Calculated properties

Compound & Symmetry & System & Functional & Remark & Result \\
\hline
water interstitial (H2O or 2 OH) in amorphous In-Ga-Zn oxide of atomic ratio In:Ga:Zn = 1:1:2 & - & at a site beside a void where it rests at charge 0 as two hydroxyls, with O bonded to Ga at 1.89 Å, Zn at 2.05 Å, and O bonded to Ga at 1.91 Å, In at 2.11 Å & HISS & a learned potential made the glass; not checked against measurements, and a related check on crystals missed; one site in one model; includes a lasting rearrangement of the glass & energy of the hydroxyl pair with respect to the undissociated molecule -0.31 eV \\
Ta(NMe2)5 adsorbed on bare Cu(111) & - & coverage 0.67 per nm², intact & r2SCAN+rVV10 & - & surface distortion energy 0.00 eV; molecular deformation energy on adsorption 0.10 eV; interaction term of the adsorption energy, with adsorbate and surface in their deformed geometries -1.33 eV; adsorption energy contribution from nonlocal vdW correlation -0.86 eV \\
gas-phase dissociative electron attachment e⁻ + Al(NMe2)2 → Al(NMe2) + NMe2⁻ & - & - & ωB97M-V//ωB97X-D3(BJ) & not checked against measurements & reaction threshold energy from thermochemistry at 0 K 1.33 eV \\
adsorbed C$_{2}$H$_{4}$ on 4H-SiC(0001):H with every surface Si site bearing one H & - & coverage 1.02 × 10¹⁴ cm⁻², molecular state & r2SCAN+rVV10 & - & surface distortion energy 0.00 eV; molecular deformation energy on adsorption 0.00 eV; interaction term of the adsorption energy, with adsorbate and surface in their deformed geometries -0.14 eV; adsorption energy contribution from nonlocal vdW correlation -0.11 eV; zero-point energy change upon adsorption (ΔZPE) 0.02 eV; highest harmonic vibrational frequency of the adsorbate 3218 1/cm \\
POF$_{3}$* → PF$_{2}$O* + F* on Ir(111) & - & - & harmonic transition-state theory on rev-vdW-DF2 & this method missed its lab check on barriers & lg(k$_{fwd}$/s⁻¹) at 200 °C 9.0; lg(k$_{fwd}$/s⁻¹) at 300 °C 9.7; lg(k$_{fwd}$/s⁻¹) at 400 °C 10.2; base-10 logarithm of the per-site reverse rate constant in s⁻¹ at 300 °C and unit coverages 3.7; log10 of the reactive sticking probability at 300 °C -3.9 \\
Si0.5Ge0.5(100), with OH on each dimer's Si and H on its Ge, on alternate sides of the row & - & etch step (*Ge)2(*GeH)Si(OH) + HF(g) → (*Ge)2(*GeH)SiF + H2O(g) (HF replacing OH), at the Si that starts bonded to O at 1.66, Ge at 2.39, Ge at 2.39 and Ge at 2.46 Å, whose 1.66 Å bond breaks, 1.22 nm² cell & HSE06-D3(BJ)//r2SCAN+rVV10 with a CCSD(T) cluster correction & not checked against measurements; one random arrangement of the alloy & pre-reaction adsorption energy (negative = favorable) -0.58 eV; reaction energy from separated reactants to separated products -0.38 eV; reaction energy ΔE$_{r}$ (free reactants to adsorbed products, desorption excluded) -0.79 eV; desorption energy E$_{des}$ of the volatile product 0.41 eV \\
gas-phase dissociative electron attachment e⁻ + GaH3(OMe2) → GaH3⁻ + Me2O & - & - & PBE0-D3(BJ)//ωB97X-D3(BJ) & not checked against measurements & reaction threshold energy from thermochemistry at 0 K 0.25 eV \\
the gas-phase reaction TeH(NEt2) → Te + HNEt2 & - & - & ωB97M(2)//PBE0-D3(BJ) & not checked against measurements; spin-orbit coupling is treated only roughly & ΔH_298K for the reaction 54.8 kJ/mol \\
a-InGaO (In:Ga = 1:2) & - & In atom (bonded to 5 O; to 6 O without the defect; 2.93 Å from the defect) at interstitial H (charge -1; as H on metal; nearest metals Ga at 1.5 Å, Ga at 2.1 Å, In at 2.8 Å, Ga at 2.8 Å and In at 2.9 Å) & r²SCAN & not checked against measurements; a learned potential made the glass; usually not the lowest form at this charge; without the cell's charged background, about 0.2 eV higher per unit of positive charge; with the core hole its sign may differ & In 1s binding energy shift without final-state effects, relative to the In average in the defect-free film 0.29 eV; initial-state In 1s core-level shift (CLS) from the same atom's binding energy in the pristine structure -0.07 eV \\
self-trapped holes (a peroxide at charge +2) in amorphous In-Ga-Zn oxide (In:Ga:Zn = 3:2:1) & - & mean over sites at the top of the valence band, Fermi level at the conduction band minimum, against the perfect film & HISS & a learned potential made the glass; not checked against measurements, and a related check on crystals missed & energy of formation for charge state +2 4.07 eV \\
missing N atom at the 180° domain boundary on (10$\bar{1}$0) in wurtzite-phase AlN & - & zigzag IDB*, defect charge +3 e, 1 defect/185 Å² of domain wall & LDA on r2SCAN+rVV10 geometries & not checked against measurements; uncorrected for its images' field, which can attract the wall & defect–domain-wall binding energy (positive = attractive) 0.523 eV; magnitude of the energy change of the defect from one domain to the other 0.000 eV \\
clean Si(001) 2×1 & - & reaction GeH3C4H9(g) → GeH2C4H9* + H* (dissociative adsorption) at the two atoms of one dimer (bare Si and bare Si), lateral cell area of 2.36 nm² & HSE06-D3(BJ)//r2SCAN+rVV10 & not checked against measurements & adsorption energy prior to reaction, negative for binding -1.01 eV; reaction energy relative to the separated reactants -2.84 eV \\
amorphous Si$_{3}$N$_{4}$ with surface densities of 4.3 NH$_{2}$ and 4.3 NH per nm² & - & reaction N-H* + Ru(EtCp)2 → N-Ru(EtCp)* + EtCpH (Ru(EtCp)2 = bis(ethylcyclopentadienyl)ruthenium) at a full inhibitor layer of HCOOH (bound by HCOOH + NH2* → CHO2* + NH3; 4.3 per nm²), less one molecule per cell,, slab cell with a surface area of 1.16 nm² & ωB97M-V//r2SCAN+rVV10 & not checked against measurements; its edge-sharing tetrahedra may be unusually reactive; one patch of a glass that a learned potential made; the separated products may be too high; the slab has a lower form & reaction energy from the separated reactants to the separated products 2.50 eV \\
calcium platinum germanide Ca$_{2}$Pt$_{2}$Ge & #15 & r2SCAN-relaxed structure, b < c < a & HSE06 + Boltzmann transport with a constant relaxation time & the same calculation in r2SCAN missed its lab check on Hall coefficients for a constant mean free path; the mean Hall coefficient's sign depends on the scattering that is assumed; so anisotropic that a polycrystal's value can lie far from the mean & orientationally averaged weak-field ordinary Hall coefficient at 295 K -0.267 ×10⁻¹⁰ m³/C \\
In-Ga-Zn oxide (amorphous, 1:2:1 metal atomic ratio) & - & O atom (bonded to 2 In and 1 Ga; 3.03 Å from the defect) at interstitial H (charge +1; as a hydroxyl; nearest metals Ga at 2.5 Å, In at 2.7 Å, Zn at 2.7 Å, In at 2.9 Å and Ga at 2.9 Å) & LAK on r2SCAN geometries & such values missed their lab check; a learned potential made the glass & oxygen-17 quadrupolar coupling C_Q 3.41 MHz \\
amorphous Ga-Zn oxide (Ga:Zn = 1:2) & - & O atom (bonded to 1 Ga and 3 Zn; 3.69 Å from the defect) at interstitial H (charge +1; as a hydroxyl; nearest metals Zn at 2.5 Å, Zn at 2.5 Å, Zn at 2.7 Å, Zn at 2.9 Å and Zn at 3.2 Å) & r²SCAN & such values missed their lab check; a learned potential made the glass; includes a lasting rearrangement of the glass & oxygen-17 quadrupolar coupling C_Q -1.77 MHz; quadrupole asymmetry parameter η 0.72 \\
CO$_{2}$* → CO* + O* on Pt(111) & - & - & rev-vdW-DF2 & this method missed its lab check & activation barrier relative to the adsorbed reactant 1.12 eV; apparent activation barrier, referenced to the gas-phase reactant 0.95 eV \\
magnesium nickel phosphide Mg$_{2}$Ni$_{3}$P & #166 & - & r²SCAN & not checked against measurements & P p contribution to the projected density of states at the Fermi level 11 %; PDOS_P-d(E$_{F}$)/ΣPDOS(E$_{F}$) 1 % \\
amorphous GeS2 & - & reaction Ge-S + HF → Ge-F + H-S of one molecule with one Ge-S bond, at one 2.25 Å bond picked for a low transition state, with the attacked Ge bonded to 4 S, and the leaving S to 2 Ge at an angle of 104° to the bond & rev-vdW-DF2 on r2SCAN+rVV10 geometries & barely checked against measurements; a learned potential made the glass; other bonds change too; probably about 0.2 eV too low, to judge by coupled cluster on molecules; the highest of 2 saddles; a higher saddle may lie on the way & reaction barrier measured from the molecule's most stable state beside the bond 0.15 eV \\
F on O's site in amorphous Ga-Zn oxide (Ga:Zn = 5:1) & - & at an O site originally bonded to Ga at 1.87 Å, Ga at 1.93 Å, Ga at 1.95 Å & HSE06 & a learned potential made the glass; not checked against measurements; one site in one model; includes a lasting rearrangement of the glass & energy change on filling the oxygen vacancy from ½F$_{2}$ (charge 0 before and +1 after, Fermi level at the conduction band edge, negative if favourable) -4.21 eV; energy change on filling the oxygen vacancy from ½F$_{2}$ (charge +2 before and +1 after, Fermi level at the conduction band edge, negative if favourable) -4.99 eV \\
an N vacancy near the interface of Al2O3 on Al0.25Ga0.75N(0001) & - & 1.5 Å into the Al0.25Ga0.75N from interface 1, the Ga face, (0001), of Al0.25Ga0.75N against Al2O3, at a site bonded to 1 Al + 3 Ga & HSE06 & one site in one model & integrated spin density in charge state -1 0.00 μ_B; d(Ga–Ga), shortest across the vacancy in the -1 charge state 2.62 Å \\
HfCp2Me2 adsorbed on amorphous Si2N2O with 1.7 NH2, 3.4 OH and 3.4 NH per nm² & - & coverage 0.85 × 10¹⁴ cm⁻², molecular state & ωB97M-V//r2SCAN+rVV10 & not checked against measurements; one small patch, and a learned potential made the glass; the surface is metastable, as it has a lower form & E$_{slab}$+ads − E$_{slab}$ − E$_{ads}$,free -1.00 eV \\
HZO & #7 & Fe$_{\mathrm{Hf}}$, polar orthorhombic phase, Hf and Zr in alternate (001) planes, charge 0, spin 3, about C1 symmetry, nucleus: O with 1 Fe at 2.08 Å, 2 Zr at 2.11 to 2.24 Å and 1 Hf at 2.23 Å, 2.08 Å from the atom with the most spin & HSE06 & a lower, rearranged state exists & l = 1 component of the spin population in the atom's PAW sphere 0.081 electrons \\
H2 adsorbed on Ru(0001) precovered with 2.5 chd per nm² & - & 1.59 nm² cell, chd: 1,3-cyclohexadiene & optB88-vdW//rev-vdW-DF2 & the same calculation in rev-vdW-DF2 missed its lab check on clean surfaces; an adsorbed state may be short-lived & chemisorption or physisorption energy (negative if bound) -0.19 eV \\